Calculated properties

| Crystal | Symmetry | Case | Theory | Remark | Result |
|---|---|---|---|---|---|
| CsCo2P2(100) surface | I4/mmm | 5.5 Å film | r²SCAN | doubtful | D(E) averaged from about 0.2 eV below to about 0.2 eV above EF 0.876 states/eV per atom |
| TbPtSb | F-43m | (110) surface, 4.6 Å film | r²SCAN | doubtful: the cell isn't fully relaxed | D(E) averaged from about 0.2 eV below to about 0.2 eV above EF 1.920 states/eV per atom; spin polarisation near the Fermi level -89.99 %; maximum spin magnetic moment on a single atom 5.850 Bohr magnetons |
| BaGa5 | - | film with its surfaces parallel to the (10-10) planes, about 8 Å thick | LDA | doubtful | D(E) averaged from about 0.2 eV below to about 0.2 eV above EF 0.295 states/eV per atom |
| MgSc2Fe | P4/mmm | - | GGA-PBEsol | - | D(E) averaged from about 0.2 eV below to about 0.2 eV above EF 0.468 states/eV per atom |